Computed values

Zr3Au3Cu2 (space group P-62m) was studied in SevenNet-l3i5 (machine-learned potential) (remark: doubtful: it relaxed to a cell whose proportions differ from the given one's by over 8%), where its elastic constant C44 equals 44.80 GPa, its Poisson's ratio (Hill average) equals 0.370, its longitudinal speed of sound in a polycrystal equals 3.827 km/s, its transverse speed of sound in a polycrystal equals 1.736 km/s and its elastic Debye temperature equals 220.8 K.
Within MACE-MPA-0 (machine-learned potential), Ni5PdPt2 (space group R3m, no. 160) is found to have an elastic constant C44 of 79.46 GPa and a Poisson's ratio (Hill average) of 0.319.
CoCu3 (space group P-6m2) was studied in EAM (force field), where its elastic constant C44 equals 37.47 GPa, its Poisson's ratio (Hill average) equals 0.334, its longitudinal speed of sound in a polycrystal equals 4.866 km/s, its transverse speed of sound in a polycrystal equals 2.429 km/s and its elastic Debye temperature equals 356.9 K.
CsSrSb (space group P4/nmm) was studied in optB88-vdW, where its elastic constant C44 equals 3.92 GPa, its Poisson's ratio (Hill average) equals 0.312, its longitudinal speed of sound in a polycrystal equals 2.579 km/s, its transverse speed of sound in a polycrystal equals 1.349 km/s and its elastic Debye temperature equals 123.2 K.
Within MACE-MPA-0 (machine-learned potential), Ga3Ni12V (space group P4/mmm, no. 123) is found to have an elastic constant C44 of 118.8 GPa and a Poisson's ratio (Hill average) of 0.291.
Zn6RhY2 (space group P-3m1, no. 164) was studied in SevenNet-0 (machine-learned potential), where its elastic constant C44 equals 16.02 GPa, its Poisson's ratio (Hill average) equals 0.443, its longitudinal speed of sound in a polycrystal equals 3.722 km/s, its transverse speed of sound in a polycrystal equals 1.190 km/s and its elastic Debye temperature equals 153.5 K.
Within MACE-MPA-0 (machine-learned potential), Pd4ScCa2Ge3 (space group P-4m2, no. 115) is found to have an elastic constant C44 of 24.28 GPa and a Poisson's ratio (Hill average) of 0.367.
Within PET-OMat-S (machine-learned potential), GaPtV (space group I4mm, no. 107) is found to have an elastic constant C44 of 71.50 GPa, a Poisson's ratio (Hill average) of 0.340, a longitudinal speed of sound in a polycrystal of 4.645 km/s, a transverse speed of sound in a polycrystal of 2.289 km/s and an elastic Debye temperature of 313.5 K.
W5Ta4 (space group I4/mmm, no. 139) was studied in PET-OMat-S (machine-learned potential), where its elastic constant C44 equals 75.38 GPa, its highest zone-centre vibration of the computed cell equals 188.1 cm⁻¹, its Poisson's ratio (Hill average) equals 0.349, its longitudinal speed of sound in a polycrystal equals 4.416 km/s, its transverse speed of sound in a polycrystal equals 2.129 km/s and its elastic Debye temperature equals 277.2 K.
Ga2PdPtLa (space group P4/nmm, no. 129) was studied in PET-OMat-S (machine-learned potential), where its elastic constant C44 equals 26.06 GPa, its Poisson's ratio (Hill average) equals 0.445, its longitudinal speed of sound in a polycrystal equals 3.538 km/s, its transverse speed of sound in a polycrystal equals 1.113 km/s and its elastic Debye temperature equals 139.1 K.
Within HSE06 hybrid DFT, KHBr2 (space group I4/mcm) is found to have an elastic constant C44 of 4.21 GPa, a Poisson's ratio (Hill average) of 0.272, a longitudinal speed of sound in a polycrystal of 2.630 km/s, a transverse speed of sound in a polycrystal of 1.471 km/s and an elastic Debye temperature of 158.9 K.
Within PET-MAD-S 1.6 (machine-learned potential), Rh6Ta7 (space group R-3m, no. 166) is found to have an elastic constant C44 of 87.18 GPa, a Poisson's ratio (Hill average) of 0.300, a longitudinal speed of sound in a polycrystal of 5.117 km/s, a transverse speed of sound in a polycrystal of 2.734 km/s and an elastic Debye temperature of 360.4 K.
Within PET-MAD-S 1.6+D3(BJ) (machine-learned potential), CsClF (space group I4/mmm, no. 139) is found to have an elastic constant C44 of 6.98 GPa, a Poisson's ratio (Hill average) of 0.313, a longitudinal speed of sound in a polycrystal of 3.094 km/s, a transverse speed of sound in a polycrystal of 1.613 km/s and an elastic Debye temperature of 176.4 K.
PtLaSbO6 (space group P312, no. 149) was studied in MACE-MPA-0+D3(BJ) (machine-learned potential), where its elastic constant C44 equals 51.28 GPa, its Poisson's ratio (Hill average) equals 0.345, its longitudinal speed of sound in a polycrystal equals 5.184 km/s, its transverse speed of sound in a polycrystal equals 2.521 km/s and its elastic Debye temperature equals 349.9 K.
YHBrI (space group R3m) was studied in PET-OMat-S+D3(BJ) (machine-learned potential), where its elastic constant C44 equals 6.36 GPa and its Poisson's ratio (Hill average) equals 0.255.
InPd4Sc2Y (space group R-3m, no. 166) was studied in MACE-MPA-0 (machine-learned potential), where its elastic constant C44 equals 20.92 GPa, its Poisson's ratio (Hill average) equals 0.367, its longitudinal speed of sound in a polycrystal equals 4.032 km/s, its transverse speed of sound in a polycrystal equals 1.849 km/s and its elastic Debye temperature equals 232.4 K.
HfMnSb2 (space group P-3m1, no. 164) was studied in PET-OMat-S (machine-learned potential), where its elastic constant C44 equals 80.52 GPa, its Poisson's ratio (Hill average) equals 0.280, its longitudinal speed of sound in a polycrystal equals 3.849 km/s, its transverse speed of sound in a polycrystal equals 2.129 km/s and its elastic Debye temperature equals 250.8 K.
Within PET-OMAD-S (machine-learned potential), La2Pd4As3Te (space group P-4m2) (remark: doubtful: it relaxed to a cell whose proportions differ from the given one's by over 8%) is found to have an elastic constant C44 of 27.34 GPa and a Poisson's ratio (Hill average) of 0.402.
Ga3Co4V (space group I4/mmm, no. 139) was studied in MACE-MPA-0 (machine-learned potential), where its elastic constant C44 equals 109.3 GPa, its Poisson's ratio (Hill average) equals 0.355, its longitudinal speed of sound in a polycrystal equals 5.562 km/s, its transverse speed of sound in a polycrystal equals 2.636 km/s and its elastic Debye temperature equals 385.9 K.
NbNiSn (space group F-43m) was studied in GGA-PBEsol, where its elastic constant C44 equals 64.75 GPa, its Poisson's ratio (Hill average) equals 0.308, its longitudinal speed of sound in a polycrystal equals 5.418 km/s, its transverse speed of sound in a polycrystal equals 2.854 km/s and its elastic Debye temperature equals 366.4 K.
PtLa2N2 (space group Fmmm, no. 69) was studied in SevenNet-l3i5 (machine-learned potential), where its elastic constant C44 equals 21.26 GPa, its Poisson's ratio (Hill average) equals 0.349, its longitudinal speed of sound in a polycrystal equals 4.197 km/s, its transverse speed of sound in a polycrystal equals 2.020 km/s and its elastic Debye temperature equals 256.8 K.
Al6CuNi3 (space group P3m1, no. 156) was studied in SevenNet-0 (machine-learned potential), where its elastic constant C44 equals 33.69 GPa and its Poisson's ratio (Hill average) equals 0.366.
Within PET-OMat-S (machine-learned potential), Bi3Zn4K (space group R-3m, no. 166) is found to have an elastic constant C44 of 3.03 GPa, a highest zone-centre vibration of the computed cell of 147.6 cm⁻¹, a Poisson's ratio (Hill average) of 0.397, a longitudinal speed of sound in a polycrystal of 2.215 km/s, a transverse speed of sound in a polycrystal of 0.915 km/s and an elastic Debye temperature of 99.20 K.
In4GaAs2Sb3 (space group I-4m2) was studied in GGA-PBEsol, where its elastic constant C44 equals 29.15 GPa, its Poisson's ratio (Hill average) equals 0.299, its Vickers hardness (empirical estimate) equals 3.392 GPa, its longitudinal speed of sound in a polycrystal equals 3.725 km/s, its transverse speed of sound in a polycrystal equals 1.995 km/s and its elastic Debye temperature equals 211.8 K.
Within MACE-MPA-0 (machine-learned potential), Ni2PtFe (space group I-4m2, no. 119) is found to have an elastic constant C44 of 127.0 GPa and a Poisson's ratio (Hill average) of 0.304.
CaSrCsO6I (space group R3, no. 146) was studied in GGA-PBEsol, where its elastic constant C44 equals 26.65 GPa, its highest zone-centre vibration of the computed cell equals 674.4 cm⁻¹, its energy of mixing from CsSr2O6I and CsCa2O6I in the R3 structure equals -9.900 meV/atom, its Poisson's ratio (Hill average) equals 0.330, its longitudinal speed of sound in a polycrystal equals 4.732 km/s and its transverse speed of sound in a polycrystal equals 2.383 km/s.
Within SevenNet-l3i5 (machine-learned potential), Ni4Ti (space group I4/m, no. 87) is found to have an elastic constant C44 of 96.32 GPa, a Poisson's ratio (Hill average) of 0.357, a longitudinal speed of sound in a polycrystal of 5.886 km/s, a transverse speed of sound in a polycrystal of 2.775 km/s and an elastic Debye temperature of 412.0 K.
BaRh3Zn2 (space group P6/mmm) was studied in PET-OMat-S (machine-learned potential), where its elastic constant C44 equals 48.90 GPa, its Poisson's ratio (Hill average) equals 0.308, its longitudinal speed of sound in a polycrystal equals 4.397 km/s, its transverse speed of sound in a polycrystal equals 2.315 km/s and its elastic Debye temperature equals 290.5 K.
Within MACE-MPA-0 (machine-learned potential), ordered Hf1.5Ti0.5Pd (space group P4mm, no. 99) is found to have an elastic constant C44 of 69.92 GPa, a Poisson's ratio (Hill average) of 0.339, a longitudinal speed of sound in a polycrystal of 4.211 km/s, a transverse speed of sound in a polycrystal of 2.080 km/s and an elastic Debye temperature of 262.0 K.
FeNaCs2H6 (space group P-3m1, no. 164) was studied in PET-OMat-S (machine-learned potential), where its elastic constant C44 equals 5.69 GPa, its Poisson's ratio (Hill average) equals 0.229, its longitudinal speed of sound in a polycrystal equals 2.921 km/s, its transverse speed of sound in a polycrystal equals 1.731 km/s and its elastic Debye temperature equals 213.1 K.
Within PET-OMat-S (machine-learned potential), FeCoNi4 (space group P3m1) is found to have an elastic constant C44 of 59.02 GPa and a Poisson's ratio (Hill average) of 0.313.
Within PET-OMat-S (machine-learned potential), Hf4CaSr3Sb8 (space group R-3m, no. 166) is found to have an elastic constant C44 of 43.29 GPa, a highest zone-centre vibration of the computed cell of 159.2 cm⁻¹, an energy of mixing from CaHfSb2 and SrHfSb2 in the R-3m structure of 4.157 meV/atom, a Poisson's ratio (Hill average) of 0.286, a longitudinal speed of sound in a polycrystal of 3.542 km/s and a transverse speed of sound in a polycrystal of 1.939 km/s.